Computed values

| Formula | System | Method | Remark | P3̄1 Fermi contact hyperfine constant A_iso of the most spin-polarized atom, charge state -1 [MHz] |
|---|---|---|---|---|
| P atom on the Si site of a Si dangling bond backed by three N, near the interface of Si₃N₄ on the polar faces of Al₀.₂₅Ga₀.₇₅N | 1.0 Å inside the a-Si₃N₄ layer, measured from interface 2 with the N-face (0001̄) of Al₀.₂₅Ga₀.₇₅N | HSE06 hybrid DFT | one site in one model; this method missed its lab check | 176.2 |